DFT results

Crystal	Symmetry	Method	Volumetric mass density [g/cm³]	Energy above the lowest-energy combination of other phases [meV atom⁻¹]	Cohesive energy per atom [eV/atom]	DOS(E_F) [per eV per atom]
Re2B3	R3m, No. 160	DFT-r2SCAN	13.91	43	7.11	0.25